r2SCAN+rVV10 predicts that HfCl4 adsorbed on a bare TiN(100) slab (molecular adsorption, coverage 0.86 nm⁻²) (remark: this method missed its lab check) has an energy of adsorption, negative when adsorption is favorable of -3.67 eV. r2SCAN + Boltzmann transport with a constant relaxation time predicts that GaIY in No. 164 (at the r2SCAN equilibrium geometry) (remark: this method missed its lab check on Hall coefficients for a constant mean free path; without dispersion, so weakly bound layers or chains may lie too far apart; so anisotropic that a polycrystal's value can lie far from the mean) has an ordinary R_H (B ∥ a, B → 0, 295 K) of 47.5 ×10⁻¹⁰ m³/C, an ordinary Hall coefficient R_0 in the low-field limit (T = 295 K, H ∥ c, negative for electrons) of -56.5 ×10⁻¹⁰ m³/C and an orientationally averaged weak-field ordinary Hall coefficient at 295 K of 12.8 ×10⁻¹⁰ m³/C. TASK predicts that interstitial H near the interface of amorphous HfO2 on amorphous Al2O3 (0.3 Å into the amorphous Al2O3 from interface 2, bonded to 1 O at charge +1, bonded to 2 Hf at charge -1) (remark: one site in one model; not converged with the cell's size; its depth differs with its charge; the same calculation in HSE06 missed its lab check) has an ε(+1/-1) − E_VBM, a-HfO2 of 2.84 eV. transition-state theory on optB88-vdW//r2SCAN+rVV10 gives the reaction O-[C6H15Si]* + MoCl5 → O-MoCl4* + [C6H15Si]Cl at a full inhibitor layer of butyl(dimethylamino)dimethylsilane (bound by SiMe2(nBu)(NMe2) + H* → SiC6H15* + C2H7N; 2.1 per nm²), less one molecule per cell, on OH-terminated amorphous SiO2 (4.1 OH nm⁻²) (in-plane cell area 1.45 nm², pressure of the gas 10 Pa) (remark: not checked against measurements; one patch of a glass that a learned potential made; the slab has a lower form; with estimated vibrations) a lg(k/s⁻¹) for the reaction starting from the adsorbed state, 400 °C of -3.3. optB88-vdW//rev-vdW-DF2 predicts that SiFI2 adsorbed on Si-terminated TaSi2(10-12) (remark: the same calculation in rev-vdW-DF2 missed its lab check; some starts fell apart, so it may be short-lived) has a ΔE_form (ref. HF(g), SiH4(g), HI(g), H2(g)) of -3.89 eV. PBEsol on r2SCAN geometries predicts that an additional Ga atom dissolved in a-SiC:H (42% H) (in charge state +1, E_F = (E_VBM + E_CBM)/2, averaged over the most favourable site per cell) (remark: not checked against measurements; the glass is a bond-switching model) has a solution energy with bulk gallium as the reference state of 1.95 eV and a solution energy with a gas-phase Ga atom as reference of -1.12 eV. ωB97M-V/SMD//B3LYP-D4 with no outer waters predicts that the aqueous conversion of [Ga(C2H8N2)2(H2O)2]³⁺ (octahedral, singlet, ligand bound by 4 amine N) to [Ga(C2H8N2)(C2H9N2)(OH)(H2O)]³⁺ (trigonal bipyramidal, singlet, ligand bound by 3 amine N, protonated at amine N) (balanced by liquid water; ligand, in any protonation state: ethylenediamine) (remark: not checked against measurements) has a change in standard Gibbs free energy at 25 °C of 22.8 kJ/mol. HSE06 predicts that monoclinic (P21/c) ZrO2 with Sb on 12.5% of the cation sites and compensating vacancies on 3.12% of the O sites (stress-free, one quasi-random Zr28Sb4O62 cell) (remark: not checked against measurements) has a calculated band gap (counting any defect levels) of 3.14 eV. r2SCAN+rVV10 predicts that the antipolar Pbca phase of ZrO2 with Y substituted on 6.25% of the cation sites and 1.56% of the O sites vacant for charge compensation (in-plane lattice fixed to the polar phase's (111) plane at 0% biaxial strain, most stable orientation of this phase, one Zr30Y2O63 special quasirandom structure) has a crystal volume per cation-sublattice site of 34.07 Å³ and a mean in-plane stress (tensile positive) of 0.5 GPa. transition-state theory on rev-vdW-DF2//r2SCAN+rVV10 (no better than guessing on published processes) gives the initial uptake of tricarbonyl(trimethylenemethane)ruthenium with no inhibitor on bare Co(0001) versus amorphous SiO2 with 4.1 OH per nm² (precursor at 10 Pa) (remark: this method missed its lab check on sticking probabilities; first steps on ideal surfaces, not a film's selectivity; one patch of a glass that a learned potential made; the reference surface relaxed to a lower form; the slab has a lower form; this approach missed its lab check on selectivity; uptake on Co(0001) may be too high) a decadic logarithm of the uptake rate ratio r(Co(0001))/r(SiO2) at 150 °C of 8.7. scalar-relativistic ωB97M-V predicts that an isolated system of one neutral barium atom and one neutral lanthanum atom (energies in the center-of-mass system, classical scattering by the repulsive branch of the lowest state identified) (remark: not checked against measurements) has a diffusion cross section at 100 eV of 6.76 Å², a diffusion cross section at 300 eV of 4.10 Å², a diffusion cross section at 1000 eV of 2.18 Å² and a diffusion cross section at 3000 eV of 1.15 Å². RPBE on rescaled PBEsol geometries predicts that the (1 1 -1) free surface of tungsten disilicide (C11b structure, unreconstructed, vicinal to (110), lowest-energy edge termination in PBEsol at midway chemical potentials, whose least coordinated atom is Si with 5 neighbours, with 1 more Si atom per period than the crystal and its terraces would have) (remark: not checked against measurements) has a WF of 4.28 eV. r²SCAN gives an O atom (bonded to 3 Zn; 3.12 Å from the defect) at an O vacancy (charge 0; the missing O was bonded to 1 In, 2 Ga and 1 Zn; nearest metals Ga at 1.6 Å, In at 1.6 Å, Zn at 1.9 Å, Ga at 3.2 Å and Ga at 3.2 Å) in amorphous multicomponent oxide with In, Ga and Zn cations in a mole ratio of 1:2:1 (remark: not checked against measurements; a learned potential made the glass; includes a lasting rearrangement of the glass; with the core hole its sign may differ) an O 1s binding energy shift in the initial-state approximation, relative to the O mean in the pristine film of -0.63 eV and an O 1s BE shift (initial state only, same atom, defective minus pristine) of 0.09 eV. r²SCAN gives P on S's site next to interstitial H in 2H-MoS2 in P63/mmc (2H polytype, at the measured lattice, charge 0, C3v symmetry, local vibrational mode: the highest of 2, mainly a stretch of P-H) a fraction of the mode's kinetic energy localized on the defect's H atom of 0.97, a fraction of the mode's kinetic energy localized on the defect's P atom of 0.03 and a tilt of the defect H atom's oscillation direction away from the c-axis of 0 °. RPBE-D3//r2SCAN+rVV10 predicts that O2 adsorbed on OH-terminated amorphous InGaZnO4 (6.9 OH nm⁻²) (molecular adsorption, coverage 0.86 nm⁻²) (remark: not checked against measurements; one small patch, and a learned potential made the glass; the surface is metastable, as it has a lower form) has an energy of adsorption, negative when adsorption is favorable of -0.13 eV. B2GP-PLYP-D3(BJ)//ωB97X-D3(BJ) gives the gas-phase dissociative ionization e⁻ + BMe2(OH) → BMe(OH)⁺ + CH3 + 2 e⁻ (remark: not checked against measurements) a 0 K thermochemical limit for the reaction of 10.46 eV.